First-principles data

* Ni2Al3 (space group P-3m1), Hf diffusing by the vacancy mechanism, Hf substituting for Ni together with an Ni vacancy as the initial state, whose lowest-energy solute-vacancy complex places Hf on an Al site: RPBE on r2SCAN geometries (remark: the same calculation in r2SCAN missed its lab check; may not be converged with the cell's size; an upper bound) activation energy for diffusion with a frozen-in vacancy concentration 0.57 eV
* OsAl (space group Pm-3m), Zn diffusing by the vacancy mechanism, substitutional on the Os site, paired with V_Os: RPBE on r2SCAN geometries (remark: the same calculation in r2SCAN missed its lab check; an upper bound) activation energy for diffusion with a frozen-in vacancy concentration 2.62 eV